Calculated properties

## trigonal ScCo₂La₃O₉ (P-3m1)
r2SCAN+U results
cobalt electric field gradient (Vzz): -0.098 ×10²¹ V/m²
ηQ(Co): 0.00
magnitude of the Co quadrupole coupling constant: 0.998 MHz
highest nuclear quadrupole resonance frequency of cobalt: 0.214 MHz
scandium electric field gradient (Vzz): -0.59 ×10²¹ V/m²
ηQ(Sc): 0.00

## cubic Ru₇Ti₄Sb₆ (Im-3m)
r2SCAN meta-GGA results
titanium electric field gradient (Vzz): 9.30 ×10²¹ V/m²
ηQ(Ti): 0.00
magnitude of the Ti quadrupole coupling constant: 55.6 MHz
highest nuclear quadrupole resonance frequency of titanium: 11.9 MHz
antimony electric field gradient (Vzz): -0.20 ×10²¹ V/m²
ηQ(Sb): 0.00